At the mBJ level, orthorhombic In1 Mg1 N1 O1 [Pmc2₁] shows a calculated Eg^dir of 2.038 eV.